Computed values

| formula | space group | case | method | remark | result |
|---|---|---|---|---|---|
| ZrMo2Se4Te2 | - | neutral Mo-site vacancy (VMo) (next to 5 Se and 1 Te) in a sheet, supercell size: 27 atoms | LDA | - | near-Fermi-level density of states (DOS, window half-width ≈ 0.4 eV) 0.566 states/eV per atom |
| IrRhCo2 | I-4m2 | Fe substituting for Rh, 1 in 9 | GGA-PBEsol | doubtful | near-Fermi-level density of states (DOS, window half-width ≈ 0.4 eV) 1.389 states/eV per atom; spin polarisation near the Fermi level -11.90 %; total spin magnetic moment of the cell 16.67 Bohr magnetons; largest single-site spin moment (m_max) 1.968 Bohr magnetons |